Calculated properties

DFT (r2SCAN) run on BiTaTi₆ in #38 finished: worst-axis resistivity scaling figure of merit ρ0 × λ = 52.0 ×10⁻¹⁶ Ω m²
DFT (r2SCAN) run on AlY₂Zn₃ in #69 finished: worst-axis resistivity scaling figure of merit ρ0 × λ = 17.9 ×10⁻¹⁶ Ω m²
DFT (r2SCAN) run on As₄Fe₄HfZr₂ in #6 finished: worst-axis resistivity scaling figure of merit ρ0 × λ = 131 ×10⁻¹⁶ Ω m²
DFT (r2SCAN) run on Ca₃In₄Y in #123 finished: worst-axis resistivity scaling figure of merit ρ0 × λ = 16.8 ×10⁻¹⁶ Ω m²